DFT results

DD-PBE0 on HSE06 geometries predicts that Fe substituting for Si (Fe(Si)) in 3C-silicon carbide (spin-5/2 defect in the -1 charge state, nearly tetrahedral (T_d) symmetry, 3C host) has a total carbon spin population of 0.89 electrons, a total iron spin population of 3.81 electrons and a total silicon spin population of 0.31 electrons.